rutile GeO2:W (P42/mnm) with W_Ge on 6.25% of Ge sites, 2.2×10²¹ cm⁻³, periodic array of neutral dopants, at the undoped r2SCAN lattice, site symmetry mmm, no spin-orbit coupling by r2SCAN (remark: not checked against measurements; another form is close in energy, and other methods may prefer it; dopant states pin the Fermi level, so the carrier count is an estimate) => mean energy of the lowest minority-spin W d level in the conduction band (above the valence band edge) 3.99 eV, bottom of the lowest minority-spin W d level in the conduction band (above the valence band edge) 3.82 eV, top of the lowest minority-spin W d level in the conduction band (above the valence band edge) 4.08 eV, filling of the lowest minority-spin W d level in the conduction band 0.0 %, share on W of the lowest minority-spin W d level in the conduction band 67 %